formula, space group, functional, Drude plasma energy ħΩ_p [eV], "v_F,rms [×10⁵ m/s]", ρ_0λ product [×10⁻¹⁶ Ω m²], minimum plasma frequency [eV], maximum plasma energy ħω_p [eV], ρλ product along the best axis [×10⁻¹⁶ Ω m²]
Ag4 Au1 Ga3, "I4/mmm, #139", r²SCAN, 7.69, 11.3, 9.92, 6.75, 8.12, 8.86